First-principles data

Si: the Si(001) surface with 2 Ge and 3 H added, structure a3470f
functional: PBEsol
total energy change from the initial state: 0.84 eV